First-principles data

| Formula | Space group | Method | Computed band gap [eV] |
|---|---|---|---|
| Si2GeN4 | P2_1/m | HSE03 | 4.78 |